Calculated properties

ωB97M-V/SMD//B3LYP-D4 with no outer waters predicts that aqueous [Al(C4H5NO4)(H2O)3]⁺ (octahedral, singlet, ligand bound by 1 amine N and 2 carboxyl O; ligand, in any protonation state: L-aspartate) has a smallest Wiberg bond index for carboxy O atoms bound to Al of 0.42, a WBI_max for Al–O(carboxyl) of 0.45, a WBI of the Al–N bond to the ligand's amino group of 0.36, a lowest Al–H2O bond order (Wiberg) of 0.35 and a largest Wiberg index between aluminum and any aqua ligand of 0.36.